Computed values

tetragonal titanium tantalum nitride (TiTaN2) in I4_1/amd, point defect Al_{N}, an ordered alloy; r2SCAN meta-GGA (remark: not checked against measurements); dissolution energy of Al with bulk Al and N2 as reference states 8.17 eV
TiAlN2 in I41/amd, Zn on N's site, an ordered alloy; r2SCAN meta-GGA (remark: not checked against measurements); dissolution energy of Zn with bulk Zn and N2 as reference states 9.75 eV
ruthenium interstitial in amorphous Al2SiO5, charge +3, Fermi level at mid-gap, mean over cells' lowest sites; HSE06 on r2SCAN geometries (remark: not checked against measurements; a learned potential made the glass); incorporation energy relative to an isolated Ru atom -0.59 eV
RhAl in Pm-3m, B trapped at a vacancy of Rh, B next to 8 Al and 6 Rh, including the vacancy's formation, B taken from B2H6 with release of H2, removed Rh referred to the pure element; PBEsol on rescaled r2SCAN geometries (remark: not checked against measurements); solution energy E_sol excluding zero-point energy 4.35 eV; solution energy including r2SCAN zero-point energy 3.95 eV
interstitial Co in organosilicate glass (SiCOH) with a CH3/Si ratio of 2/3, charge +2, Fermi level at mid-gap, mean over cells' lowest sites; DD-PBE0 on r2SCAN geometries (remark: not checked against measurements; the glass is a bond-switching model); incorporation energy relative to an isolated Co atom -1.03 eV
ruthenium interstitial in amorphous Si3N4, charge +3, Fermi level at mid-gap, mean over cells' lowest sites; PBEsol on r2SCAN geometries (remark: not checked against measurements; a learned potential made the glass; the guest binds to a flaw of the glass in some cells); dissolution energy relative to bulk Ru 5.47 eV; incorporation energy relative to an isolated Ru atom -2.30 eV
ruthenium interstitial in amorphous Ru50Zr50, relaxed from the largest voids, mean over sites; r2SCAN meta-GGA (remark: not checked against measurements; a learned potential made the glass); dissolution energy relative to bulk Ru -0.03 eV; insertion energy at the transition state of the easiest hop, with respect to bulk Ru 1.10 eV
TaC in Fm-3m, Ru on C's site, rich limits set by the pure elements or spontaneous vacancies, ignoring other compounds; optB86b-vdW on r2SCAN geometries (remark: not checked against measurements); dissolution energy of Ru from bulk Ru (Ta-rich) 4.87 eV; dissolution energy of Ru from bulk Ru (C-rich) 5.47 eV
TiC in Fm-3m, Cu on Ti's site, rich limits set by the pure elements or spontaneous vacancies, ignoring other compounds; RPBE on r2SCAN geometries (remark: not checked against measurements); dissolution energy of Cu from bulk Cu (Ti-rich) 4.93 eV; dissolution energy of Cu from bulk Cu (C-rich) 4.43 eV
gallium interstitial in amorphous WN, relaxed from the largest voids, mean over sites; r2SCAN meta-GGA (remark: not checked against measurements; a learned potential made the glass; the glass settled further at some sites); dissolution energy relative to bulk Ga 0.74 eV
added K atom in a-SiOCN (11% H), charge +1, Fermi level at mid-gap, mean over cells' lowest sites; HSE06 on r2SCAN geometries (remark: not checked against measurements; the glass is a bond-switching model); incorporation energy relative to an isolated K atom -2.55 eV
hydrogenated amorphous silicon nitride (a-SiN:H, 20 at.% H, Si44N62H26 supercell), one NH3 molecule, at one cell's lowest site, centred 0.93 Å from the nearest atom of the undisturbed glass, closest contact N to H 1.89 Å; r2SCAN+rVV10 (remark: not checked against measurements; the glass is a bond-switching model; for the intact gas, which may also react with the glass; counted from a lower form of the glass); incorporation energy relative to the isolated gas species (negative if bound) -0.62 eV; zero-point vibrational energy (ZPVE) correction to the solution energy 0.09 eV
interstitial Li solute atom in hydrogenated amorphous silicon carbonitride SiCN:H (21% H), charge 0, mean over cells' lowest sites; r2SCAN meta-GGA (remark: not checked against measurements; the glass is a bond-switching model; the guest binds to a flaw of the glass in some cells; the glass settled further in some cells; charge or spin leaves the guest in some cells); dissolution energy relative to bulk Li -1.22 eV; incorporation energy relative to an isolated Li atom -2.80 eV
hexagonal tantalum aluminum carbide (Ta2AlC) in P6_3/mmc, point defect Ru_{Al}; RPBE on r2SCAN geometries (remark: not checked against measurements); dissolution energy of Ru with elemental bulk Ru and Al as reference states 0.79 eV
hexagonal tantalum nitride (TaN) in P-62m, point defect Cl_{i}, most stable site, Cl taken from Cl2 gas; RPBE on rescaled r2SCAN geometries (remark: not checked against measurements; the small cell strains the interstitial, raising its energy); solution energy E_sol excluding zero-point energy 6.81 eV; solution energy including r2SCAN zero-point energy 6.87 eV
an extra Ru atom in amorphous Zn2SiO4, charge 0, mean over cells' lowest sites; r2SCAN meta-GGA (remark: not checked against measurements; a learned potential made the glass); dissolution energy relative to bulk Ru 3.02 eV; incorporation energy relative to an isolated Ru atom -3.25 eV
cubic hafnium nitride (HfN) in Fm-3m, point defect Pt_{N}, rich limits set by the pure elements or spontaneous vacancies, ignoring other compounds; r2SCAN meta-GGA (remark: not checked against measurements); dissolution energy of Pt from bulk Pt (Hf-rich) 2.83 eV; dissolution energy of Pt from bulk Pt (N-rich) 3.71 eV
RuSi in Pm-3m, S trapped at a vacancy of Ru, S next to 6 Si and 2 Ru, including the vacancy's formation, S taken from H2S with release of H2, removed Ru referred to the pure element; PBEsol on rescaled r2SCAN geometries (remark: not checked against measurements); solution energy E_sol excluding zero-point energy 4.69 eV; solution energy including r2SCAN zero-point energy 4.60 eV
extra Ga atom in fluorosilicate glass (SiOF) with 7% F, charge +2, Fermi level at mid-gap, mean over cells' lowest sites; DD-PBE0 on r2SCAN geometries (remark: not checked against measurements; the glass is a bond-switching model); incorporation energy relative to an isolated Ga atom 0.53 eV
added Ru atom in a-SiBCN (8% H), charge +1, Fermi level at mid-gap, mean over cells' lowest sites; PBEsol on r2SCAN geometries (remark: not checked against measurements; the glass is a bond-switching model; the guest binds to a flaw of the glass in some cells; charge or spin leaves the guest in some cells; the glass settled further in some cells); dissolution energy relative to bulk Ru 1.46 eV; incorporation energy relative to an isolated Ru atom -6.31 eV
TiN in Fm-3m, Pd on Ti's site, rich limits set by the pure elements or spontaneous vacancies, ignoring other compounds; PBEsol on r2SCAN geometries (remark: not checked against measurements); dissolution energy of Pd from bulk Pd (Ti-rich) 5.26 eV; dissolution energy of Pd from bulk Pd (N-rich) 2.72 eV
gallium interstitial in amorphous SiO2, charge +3, Fermi level at mid-gap, mean over cells' lowest sites; HSE06 on r2SCAN geometries (remark: not checked against measurements; a learned potential made the glass); incorporation energy relative to an isolated Ga atom 3.06 eV
hydrogen-containing amorphous carbon (36 at.% H, cell formula C96H54), one Kr atom, at one cell's lowest site, centred 2.89 Å from the nearest atom of the undisturbed glass, closest contact Kr to H 2.90 Å; PBE0-D3(BJ) on r2SCAN+rVV10 geometries (remark: not checked against measurements; the glass is a bond-switching model); incorporation energy relative to the isolated gas species (negative if bound) -0.36 eV
nickel interstitial in amorphous SiO2, charge +1, Fermi level at mid-gap, mean over cells' lowest sites; r2SCAN+rVV10 on r2SCAN geometries (remark: not checked against measurements; a learned potential made the glass); dissolution energy relative to bulk Ni 2.37 eV; incorporation energy relative to an isolated Ni atom -2.48 eV
interstitial Ru solute atom in hydrogenated amorphous silicon carbonitride SiCN:H (39% H), charge 0, mean over cells' lowest sites; DD-PBE0 on r2SCAN geometries (remark: not checked against measurements; the glass is a bond-switching model; the glass settled further in some cells); incorporation energy relative to an isolated Ru atom -3.20 eV
CoSi2 in Fm-3m, interstitial Mn; RPBE on r2SCAN geometries (remark: not checked against measurements); dissolution energy of Mn, referenced to bulk Mn -0.61 eV
amorphous hydrogenated silicon carbide (a-SiC:H) containing 42 at.% hydrogen (Si40C44H60 model), one Ar atom, at one cell's lowest site, centred 2.46 Å from the nearest atom of the undisturbed glass, closest contact Ar to H 2.56 Å; PBE0-D3(BJ) on r2SCAN+rVV10 geometries (remark: not checked against measurements; the glass is a bond-switching model); incorporation energy relative to the isolated gas species (negative if bound) -0.11 eV
extra Cd atom in fluorosilicate glass (SiOF) with 7% F, charge 0, mean over cells' lowest sites; DD-PBE0 on r2SCAN geometries (remark: not checked against measurements; the glass is a bond-switching model); incorporation energy relative to an isolated Cd atom 0.25 eV
trigonal tungsten carbide (W2C) in P-31m, point defect Ni_{i}; r2SCAN meta-GGA (remark: not checked against measurements); dissolution energy of Ni, referenced to bulk Ni 2.37 eV
orthorhombic titanium silicide (TiSi2) in Fddd, point defect Fe_{Ti}, rich limits set by the pure elements or spontaneous vacancies, ignoring other compounds; RPBE on r2SCAN geometries (remark: not checked against measurements); dissolution energy of Fe from bulk Fe (Ti-rich) 1.48 eV; dissolution energy of Fe from bulk Fe (Si-rich) -0.07 eV
WC in P-6m2, interstitial Na; optB86b-vdW on r2SCAN geometries (remark: not checked against measurements); dissolution energy of Na, referenced to bulk Na 11.35 eV
amorphous SiOCN network in which 11% of the atoms are hydrogen (simulation cell Si40O40N18C10H14), one Kr atom, at one cell's lowest site, centred 2.87 Å from the nearest atom of the undisturbed glass, closest contact Kr to H 2.81 Å; r2SCAN on r2SCAN+rVV10 geometries (remark: not checked against measurements; the glass is a bond-switching model); incorporation energy relative to the isolated gas species (negative if bound) -0.10 eV